{"formula": "the reaction CH3C(CH2)O* + O* → CH3C(CH)O* + OH* on Mo(110)", "xc": "RPBE//rev-vdW-DF2", "remark": "not checked against measurements", "reaction energy (each species adsorbed separately) [eV]": 0.73}